Cd5SSe4(100) slab (I-4m2), film 6.4 angstroms in thickness by SCAN+rVV10 -> electron affinity 4.11 eV
Zr8C4O3 (C2/m), N_C (site 3 of 3), 1-in-8 replacement by SG4 -> density of states within about 0.4 eV of the Fermi level 0.367 states/eV per atom